Calculated properties

crystal & space group & case & theory & result \\
\hline
PbSi$_3$C$_2$Ge$_2$ & Pm & -1% strain applied along the [001] axis & PBE & theoretical band gap 0.00 eV \\
NbZrTi$_2$Si$_4$ & Pmmm & - & PET-MAD-S 1.6 (machine-learned potential) & atomic volume 15.8 Å3/atom \\
InAlS$_3$ & C2/m & - & PBE & atomic volume 21.4 Å3/atom \\
NaAgH$_2$O$_2$ & Pma2 & -1.2% isotropic strain within the (010) plane & vdW-DF-cx & average electron effective mass 0.63 m0 \\